Simulation summary

With HSE, we obtain for TaNiSi [P-62m] (on the lattice of ZrNiSi) a calculated band gap of 0.00 eV. With GGA-PBEsol, we obtain for Na<sub>2</sub>AuCl [Fm-3m, cubic] a formation energy of -0.77 eV/atom. Calculations on ordered In<sub>2</sub>Se<sub>2.5</sub>S<sub>0.5</sub> [Pm, monoclinic] with AM05 yield a calculated smallest direct gap of 0.870 eV. Calculations on TiSi2C3 [Imm2] with LDA (remark: doubtful: it includes the strain energy of another functional's geometry) yield a formation energy of -0.08 eV/atom. Calculations on RbMg<sub>4</sub>Bi<sub>3</sub> [P4/mmm, tetragonal] with r²SCAN (remark: doubtful: two programs disagree under PBEsol) yield a volume of 32.8 Å³/atom. Calculations on CsInW<sub>2</sub>O<sub>8</sub> [P-3m1, trigonal] ((10-10)-plane biaxial strain: -1%) with r²SCAN (remark: without LO-TO splitting) yield a highest zone-center phonon of 1021 cm-1. With GGA-PBEsol, we obtain for MnRuPdAl [F-43m, cubic] (remark: not the ground state) a magnetic moment of 1.00 μB/atom. With GGA-PBEsol, we obtain for VAl [Cmmm, orthorhombic] a volume of 13.9 Å³/atom.